First-principles data

Q: What does HSE06 on r²SCAN+rVV10 geometries give for monoclinic (P21/c) HfO2 with Er on 6.25% of the cation sites and compensating vacancies on 1.56% of the O sites (stress-free, one quasi-random Hf30Er2O63 cell) (remark: not checked against measurements; 4f levels left out)?
A: The highest filled level relative to the polar Pca21 phase's (aligned at the anions) is 0.05 eV and the lowest empty level relative to the polar Pca21 phase's (aligned at the anions) is 0.45 eV.